Calculated properties

Fe_3 cluster on the clean ZrN(100) surface (lowest-energy isomer identified, without surface reaction) was studied in r2SCAN+rVV10 (remark: this method missed its lab check; its magnetic state differs between methods), where its cluster binding energy per atom vs. separated adatoms on the surface (positive = bound) equals 0.19 eV, its energy to remove one atom from the cluster as an isolated adatom equals 0.45 eV, its formation energy per atom relative to the bulk metal equals 1.57 eV and its per-atom atomisation energy of the adsorbed cluster into gas-phase atoms, leaving the clean slab equals 3.31 eV.
Within rev-vdW-DF2, a 2-atom Ni cluster on bare wurtzite ZnO(10-10) (lowest form found, unreacted with the surface) (remark: the same calculation in r2SCAN+rVV10 missed its lab check; the intact adatom is only metastable) is found to have a cluster binding energy per atom vs. separated adatoms on the surface (positive = bound) of 0.54 eV and an energy to remove one atom from the cluster as an isolated adatom of 1.08 eV.
a 3-atom Sb cluster on α-cristobalite SiO2(101) with 2.4 OSiMe3 and 2.4 OH per nm² (lowest form found, unreacted with the surface) was studied in PBEsol (remark: the same calculation in r2SCAN+rVV10 missed its lab check; an atom lies within the surface; includes the cost of raising sunken adatoms to the surface; the flat form isn't level), where its cluster binding energy per atom vs. separated adatoms on the surface (positive = bound) equals 2.06 eV.
a supported Bi_2 cluster on a single layer of WS₂ (lowest-energy isomer identified, without surface reaction) was studied in HSE06+D3(BJ)//r2SCAN+rVV10 (remark: the same calculation in r2SCAN+rVV10 missed its lab check), where its cluster binding energy per atom vs. separated adatoms on the surface (positive = bound) equals 1.06 eV, its energy to remove one atom from the cluster as an isolated adatom equals 2.13 eV and its per-atom atomisation energy of the adsorbed cluster into gas-phase atoms, leaving the clean slab equals 1.58 eV.